crystal, case, method, remark, result
(0001)-oriented α-Al2O3 with its surface hydroxylated to 15.3 bridging OH per nm², "C atom (in C3NiO3; bonded to O and Ni; one of 3 alike) of the adsorbed product of the step Ni(CO)4 → Ni(CO)3* + CO, coverage 0.73 per nm²", r²SCAN on r²SCAN+rVV10 geometries, "the product may have lower forms; less sure, as electrons probably drifted into a level that the hole pulls down", "Bader charge of C (with the core hole, counting its charge) 0.47 e; adsorbate's gain of Bader electrons with the core hole (which overstates the charge transfer) 0.19"
amorphous SiO2 slab bearing 4.1 OH per square nanometer of surface, "band of the Si-O stretch of OH bonded to Si (mixed with the Si-O stretch of O bonded to Hf and Si; one mode per cell) at the reacting site before the step O-H* + (O)2HfCl2* → (O)3HfCl* + HCl (earlier: HfCl4 binds at O-H and loses Cl as HCl, then the grafted group loses Cl as HCl to another O-H), 1.5 nm² cell", rev-vdW-DF2, "one small patch, and a learned potential made the glass", mean length of the stretching bonds 1.615 Å